Simulation summary

When Sc2Ti2O7 (Fd-3m, #227) is calculated with mBJ, the electron effective mass m* is 1.24 m_e. When magnesium titanate (R3m, #160) is calculated with WC, the electron effective mass m* is 0.44 m_e. We ran r²SCAN on KYHf2O6 (Amm2, #38) (remark: doubtful) and found that its electron effective mass m* is 1.02 m_e. We ran AM05 on ordered Sn0.25Ge0.25Si0.5O2 (P2/m, #10) and found that its electron effective mass m* is 0.28 m_e. When lanthanum lutetium oxide (C2/m, #12) (uniaxial [010] strain of +1.5%, laterally clamped) is calculated with GGA-PBE, the electron effective mass m* is 1.37 m_e. We ran GGA-PBE on ordered Ge0.2Si0.8 (C2/m, #12) (+1% uniaxial deformation along [010]) and found that its electron effective mass m* is 0.28 m_e. When AlB3N4 (Imm2) is calculated with r²SCAN, the electron effective mass m* is 0.50 m_e. We ran WC on BaAg2SnS4 (I222, #23) (biaxially strained by +1% in the (001) plane) and found that its electron effective mass m* is 0.29 m_e.